According to PBEsol, NiBiNO (P4/nmm, tetragonal) (pressurized to 3 GPa) has a volume per atom of 12.8 Å³/atom.